DFT results

B3LYP predicts that ordered Zn0.25Hg0.75Se (R3m) has a computed energy gap of 0.38 eV.

HISS predicts that InSn (P4/mmm) has a computed energy gap of 0.00 eV. When InSn (phase not stated) is measured, the band gap is 0 eV (a metal, no gap).

HSE06 predicts that beta-Sn (I41/amd) (+2% biaxial strain in the (110) plane, other dimensions held) has a computed energy gap of 0.00 eV. Measurements on unstrained Sn (I41/amd) find a band gap of 0 eV (a metal, no gap).

HSE12s predicts that W3Ti (Pm-3n) has a computed energy gap of 0.00 eV.

r2SCAN+rVV10 gives ZrW2S5Se (Cm) (at 4.5 GPa) a computed energy gap of 0.00 eV.

HISS predicts that Pd4InGaAl4 (C2/m) has a computed energy gap of 0.00 eV.

PBEsol gives Hf2GeN4 (I-42d) a computed energy gap of 1.53 eV.

HSE03+SOC predicts that Y2InGe (Amm2) has a computed energy gap of 0.00 eV.

HISS predicts that LaRh2Zn3 (P6/mmm) (-1% uniaxial strain along [1-100]) has a computed energy gap of 0.00 eV.

LDA (VWN) gives RbKZn2P2 (P-3m1) a computed energy gap of 0.58 eV.

HSE06 gives CuGa3P2Se2 (P-4m2) (constrained to the CuAl3P2Se2 lattice) a computed energy gap of 1.59 eV.

optB88-vdW predicts that InSbSeTe2 (C2/m) (+1% uniaxial strain along [010]) (remark: doubtful: so small a gap may close between the k-points) has a computed energy gap of 0.07 eV.